Calculated properties

| Compound | System | Functional | Remark | Shortest V–O bond [angstrom] | Longest V–O bond [angstrom] | V–H bond length [angstrom] | V–O(surf) bond length [angstrom] | Perpendicular height above the outermost heavy atom of the adsorbate-free substrate [angstrom] |
|---|---|---|---|---|---|---|---|---|
| α-cristobalite SiO2(101) with 4.9 single silanols per nm² | V atom (in C3H8O2V; bonded to 2 O and H, and to O of the surface) of the adsorbed product of the step O-VO(OiPr)2* → O-VHO(OiPr)* + Me2C=O (earlier: VO(OiPr)3 binds at O-H and loses OiPr as iPrOH), coverage 0.61 per nm² | r2SCAN+rVV10 | the product may have lower forms | 1.57 | 1.75 | 1.62 | 1.77 | 1.3 |